## Hf2NiAsP (10-10) (space group P6_3/mmc), slab thickness = 13.0 Å
PBEsol results
surface formation energy: 2.06 J/m²